We ran r2SCAN+rVV10 on one CO2 molecule in amorphous SiO2 of low density (at one cell's bottleneck, in a ring of 9 Si and 9 O atoms, centred 2.34 Å from the nearest atom of the undisturbed glass, closest contact C to O 2.56 Å, at the transition state) (remark: the glass is a bond-switching model) and found that its Bader charge of the molecule is -0.02 e, its longest bond length in the molecule is 1.170 Å, its largest displacement of an atom of the glass is 0.49 Å and its strain energy of the glass is 0.33 eV. We ran r2SCAN+rVV10 on one H2 molecule in a-SiO2 with OH:Si = 1:6 (Si36O75H6 cell) (solute at rest in its lowest-energy site in one amorphous cell, centred 3.18 Å from the nearest atom of the solute-free host, minimum solute–host separation r(H–O) = 2.96 Å) (remark: the glass is a bond-switching model) and found that its Bader charge of the molecule is 0.00 e, its bond length in the molecule is 0.747 Å, its largest displacement of an atom of the glass is 0.02 Å and its strain energy of the glass is 0.00 eV. We ran r2SCAN+rVV10 on one H2 molecule in H-free amorphous silicon oxycarbide with 9 at.% C (Si42C10O64 model) (transition-state structure in the ring of 7 Si and 7 O forming one cell's limiting constriction, whose centre lies 2.3 Å from the nearest atom of the undistorted network, shortest contact 2.21 Å from guest H to host O) (remark: the glass is a bond-switching model) and found that its Bader charge of the molecule is 0.00 e, its bond length in the molecule is 0.741 Å, its largest displacement of an atom of the glass is 0.13 Å and its strain energy of the glass is 0.06 eV. We ran r2SCAN+rVV10 on one CO2 molecule in amorphous carbon-doped silicon oxide (SiCOH) with a methyl/Si molar ratio of one third (represented by Si30C10O55H30) (TS geometry at one supercell's bottleneck, centred 2.36 Å from the nearest atom of the empty host, with a closest O–H contact of 2.35 Å) (remark: the glass is a bond-switching model; one of the path's saddles is unconfirmed, so the barrier may be too low) and found that its Bader charge of the molecule is -0.04 e, its longest bond length in the molecule is 1.168 Å, its largest displacement of an atom of the glass is 1.38 Å and its strain energy of the glass is 0.47 eV. We ran r2SCAN+rVV10 on one CO molecule in amorphous phase of Si4O5N2 (solute at rest in its lowest-energy site in one amorphous cell, centred 3.04 Å from the nearest atom of the solute-free host, minimum solute–host separation r(C–O) = 2.93 Å) (remark: a learned potential made the glass; for the intact gas, which may also react with the glass; a lower site may be missing) and found that its Bader charge of the molecule is -0.01 e, its bond length in the molecule is 1.137 Å, its largest displacement of an atom of the glass is 0.05 Å and its strain energy of the glass is 0.01 eV. We ran r2SCAN+rVV10 on one HF molecule in BPSG oxide with atomic ratios B/Si = 3/14 and P/Si = 2/14 (simulation cell Si28B6P4O75) (solute at rest in its lowest-energy site in one amorphous cell, centred 2.1 Å from the nearest atom of the solute-free host, minimum solute–host separation r(H–O) = 1.39 Å) (remark: the glass is a bond-switching model; for the intact gas, which may also react with the glass) and found that its Bader charge of the molecule is -0.06 e, its bond length in the molecule is 1.000 Å, its largest displacement of an atom of the glass is 0.26 Å and its strain energy of the glass is 0.25 eV. When one triplet O2 molecule in Si22C22O33H66 supercell representing low-k OSG (SiCOH) with one terminal methyl per Si (solute at rest in its lowest-energy site in one amorphous cell, centred 2.17 Å from the nearest atom of the solute-free host, minimum solute–host separation r(O–H) = 2.57 Å) is calculated with r2SCAN+rVV10 (remark: the glass is a bond-switching model; the search can miss sites where the gas takes an electron or reacts), the Bader charge of the molecule is -0.02 e, the share of the free molecule's spin that stays on it is 0.99, the bond length in the molecule is 1.225 Å, the largest displacement of an atom of the glass is 0.61 Å and the strain energy of the glass is 0.04 eV. When one H2O molecule in non-crystalline SiBCN with 8 atom % H (represented by Si28B24N54C8H10) (TS geometry at one supercell's bottleneck, centred 1.7 Å from the nearest atom of the empty host, with a closest O–B contact of 1.63 Å) is calculated with r2SCAN+rVV10 (remark: the glass is a bond-switching model; for the intact gas, which may also react with the glass; the gas only turns or shifts at the saddle), the Bader charge of the molecule is -0.02 e, the longest bond length in the molecule is 0.979 Å, the largest displacement of an atom of the glass is 0.86 Å and the strain energy of the glass is 1.01 eV. We ran r2SCAN+rVV10 on one NH3 molecule in organosilicate glass (SiCOH) with CH2 as a quarter of its bridges (modelled as Si32C16O48H32) (at one cell's bottleneck, centred 0.84 Å from the nearest atom of the undisturbed glass, closest contact H to H 1.97 Å, at the transition state) (remark: the glass is a bond-switching model; what the saddle joins is unconfirmed; a lower path may be missing; the top is approximate, as no saddle converged) and found that its Bader charge of the molecule is 0.02 e, its longest bond length in the molecule is 1.019 Å, its largest displacement of an atom of the glass is 2.01 Å and its strain energy of the glass is 0.74 eV. When one N2 molecule in non-crystalline SiOCN with 11 atom % H (represented by Si40O40N18C10H14) (at one cell's bottleneck, in a ring of 8 Si, 1 C, 2 N and 5 O atoms, centred 2.14 Å from the nearest atom of the undisturbed glass, closest contact N to H 2.38 Å, at the transition state) is calculated with r2SCAN+rVV10 (remark: the glass is a bond-switching model; for the intact gas, which may also react with the glass), the Bader charge of the molecule is -0.03 e, the bond length in the molecule is 1.112 Å, the largest displacement of an atom of the glass is 0.25 Å and the strain energy of the glass is 0.10 eV. When one HF molecule in a-SiCN:H (39 at.% H, Si36N22C28H54) (bottleneck of one cell, centre to nearest atom in the undisturbed glass: 2.38 Å, closest contact: H–H 1.96 Å, transition state) is calculated with r2SCAN+rVV10 (remark: the glass is a bond-switching model; for the intact gas, which may also react with the glass; the barrier is only a lower bound for its path; the top is approximate, as no saddle converged), the Bader charge of the molecule is -0.03 e, the bond length in the molecule is 0.936 Å, the largest displacement of an atom of the glass is 0.19 Å and the strain energy of the glass is 0.02 eV. When one Cl2 molecule in hydrogenated amorphous carbon (a-C:H) with 36% H (modelled as C96H54) (at one cell's lowest site, centred 1.62 Å from the nearest atom of the undisturbed glass, closest contact Cl to H 2.01 Å, at rest) is calculated with r2SCAN+rVV10 (remark: the glass is a bond-switching model; for the intact gas, which may also react with the glass), the Bader charge of the molecule is -0.22 e, the bond length in the molecule is 2.051 Å, the largest displacement of an atom of the glass is 0.77 Å and the strain energy of the glass is 0.77 eV. When one H2O molecule in amorphous SiN:H network in which H makes up 20% of the atoms (Si44N62H26 cell) (solute at rest in its lowest-energy site in one amorphous cell, centred 2.05 Å from the nearest atom of the solute-free host, minimum solute–host separation r(H–N) = 1.86 Å) is calculated with r2SCAN+rVV10 (remark: the glass is a bond-switching model; for the intact gas, which may also react with the glass), the Bader charge of the molecule is -0.05 e, the longest bond length in the molecule is 0.983 Å, the largest displacement of an atom of the glass is 0.30 Å and the strain energy of the glass is 0.10 eV. We ran r2SCAN+rVV10 on one CO molecule in hydrogenated amorphous silicon (a-Si:H) containing 10% hydrogen (H12Si108 supercell) (solute at rest in its lowest-energy site in one amorphous cell, centred 2.88 Å from the nearest atom of the solute-free host, minimum solute–host separation r(C–Si) = 2.62 Å) (remark: a learned potential made the glass; for the intact gas, which may also react with the glass) and found that its Bader charge of the molecule is -0.26 e, its bond length in the molecule is 1.155 Å, its largest displacement of an atom of the glass is 0.11 Å and its strain energy of the glass is 0.06 eV. When one H2 molecule in amorphous MgSiO3 (at one cell's lowest site, centred 2.22 Å from the nearest atom of the undisturbed glass, closest contact H to Mg 2.21 Å, at rest) is calculated with r2SCAN+rVV10 (remark: a learned potential made the glass), the Bader charge of the molecule is -0.01 e, the bond length in the molecule is 0.752 Å, the largest displacement of an atom of the glass is 0.08 Å and the strain energy of the glass is 0.04 eV. We ran r2SCAN+rVV10 on one CO molecule in P2O5-SiO2 glass with an atomic ratio Si:P of 8:1 (model composition Si32P4O74) (TS geometry at one supercell's bottleneck, centred 2.24 Å from the nearest atom of the empty host, with a closest C–O contact of 2.58 Å) (remark: the glass is a bond-switching model; what the saddle joins is unconfirmed; the top is approximate, as no saddle converged) and found that its Bader charge of the molecule is -0.03 e, its bond length in the molecule is 1.141 Å, its largest displacement of an atom of the glass is 0.67 Å and its strain energy of the glass is 0.42 eV.